Calculated properties

GGA-PBEsol run on rhombohedral B5SbAs4 (R3m, #160) finished: energy of formation = 0.10 eV per atom
N12 run on triclinic C18H16N2S4 (P-1, #2) (remark: doubtful: it includes the strain energy of another functional's geometry) finished: energy of formation = -0.01 eV per atom
GGA-PBEsol run on trigonal RuNi3Pt2 (P3m1, #156) finished: energy of formation = 0.09 eV per atom
PBEsol+D3(BJ) run on rhombohedral ordered Cd0.25Hg0.75S (R3m, #160) finished: energy of formation = -0.42 eV per atom
r2SCAN meta-GGA run on orthorhombic InCuSn8 (C222, #21) finished: energy of formation = 0.16 eV per atom
SOGGA11 run on tetragonal Cu4RuAl5 (P4/mmm, #123) finished: energy of formation = -0.30 eV per atom
r2SCAN meta-GGA run on Pb2Sn2SSe3 (P4mm) finished: energy of formation = -0.54 eV per atom
SevenNet-l3i5 (machine-learned potential) run on cubic Tl2SnF6 (Fm-3m, #225) finished: energy of formation = -2.28 eV per atom
r2SCAN+D3(BJ) run on hexagonal CeHI2 (P6_3/mmc, #194) finished: energy of formation = -1.51 eV per atom
r2SCAN+D3(BJ) run on rhombohedral Ag2O (R-3m, #166) finished: energy of formation = -0.05 eV per atom [experimental value: Ag2O (Pn-3m): formation enthalpy -30.56 kJ/mol, or -0.1056 eV/atom (298 K)]
r2SCAN+D3(BJ) run on monoclinic LuAsO4 (P2_1/c, #14) finished: energy of formation = -2.46 eV per atom
MS2 run on cubic K2HfRuO6 (Fm-3m, #225) (remark: doubtful: it includes the strain energy of another functional's geometry) finished: energy of formation = -2.07 eV per atom